Computed values

Within PBEsol0, MgCd4ZnO6 (Pm) is found to have a calculated energy gap of 2.6 eV.